Task: estimate the revTPSS result for Ba₂BeN₂ (barium beryllium nitride) (space group I4/mmm, No. 139) (uniaxial strain ε = +0.75% along [100]).
Answer: energy relative to the unstrained cell 0.282 meV/atom and uniaxial stress, positive in tension 0.625 GPa

Task: estimate the PBEsol+D3(BJ) result for CdBeZn₂S₄ (cadmium beryllium zinc sulfide) (space group P3m1, No. 156) (+4.5% [11̄00]/[0001] shear strain).
Answer: energy relative to the unstrained cell 2.886 meV/atom and shear stress 1.099 GPa

Q: What does PET-MAD-S 1.6 (machine-learned potential) give for intermetallic Pt₅Pd (space group Cmmm, No. 65) (+3% [001]/[100] shear strain)?
A: The energy relative to the unstrained cell is 1.501 meV/atom and the shear stress is 1.214 GPa.

Q: What does rev-vdW-DF2 give for Pb2Sn2SeTe3 (space group R3m) (-0.5% biaxial strain in the (0001) plane)?
A: The energy relative to the unstrained cell is 0.351 meV/atom and the mean in-plane stress, positive in tension is -0.336 GPa.

Task: estimate the PET-OMat-S+D3(BJ) (machine-learned potential) result for CaO (calcium oxide) (ε = +3% along [110], all other strain components zero).
Answer: energy relative to the unstrained cell 7.891 meV/atom and uniaxial stress, positive in tension 6.023 GPa

Task: estimate the r2SCAN result for Sr₂AlNbO₆ (strontium aluminum niobium oxide) (space group I4/m, No. 87) (uniaxial strain ε = +2.4% along [110]) (remark: doubtful).
Answer: energy relative to the unstrained cell 4.932 meV/atom and uniaxial stress, positive in tension 5.379 GPa

Task: estimate the rev-vdW-DF2 result for KGaSnS₄ (potassium gallium tin sulfide) (space group I4̄, No. 82) ((001) biaxial strain, ε = +1.5%).
Answer: energy relative to the unstrained cell 1.584 meV/atom and mean in-plane stress, positive in tension 0.597 GPa

Q: What does PET-OMAD-S+D3(BJ) (machine-learned potential) give for In₆WO₁₂ (indium tungsten oxide) (space group R3̄, No. 148) ((0001) biaxial strain, ε = -1.5%)?
A: The energy relative to the unstrained cell is 4.660 meV/atom and the mean in-plane stress, positive in tension is -4.191 GPa.

Q: What does r2SCAN give for In2GaAlP3Sb (space group Cm) (+2% biaxial strain in the (001) plane)?
A: The energy relative to the unstrained cell is 6.124 meV/atom and the mean in-plane stress, positive in tension is 1.918 GPa.

Q: What does spline MEAM (force field) give for open-framework Si (Si24) (+3.38% [010]/[001] shear strain)?
A: The energy relative to the unstrained cell is 2.454 meV/atom and the shear stress is 1.104 GPa.

Q: What does SOGGA give for Ag₂CdSiSe₃Te (space group Cm, No. 8) ((100) biaxial strain, ε = -1.5%)?
A: The energy relative to the unstrained cell is 2.263 meV/atom and the mean in-plane stress, positive in tension is -0.857 GPa.

Task: estimate the r2SCAN result for Fr3CsPt2H4 (space group Amm2) (-1.5% biaxial strain in the (100) plane).
Answer: energy relative to the unstrained cell 1.607 meV/atom and mean in-plane stress, positive in tension -0.640 GPa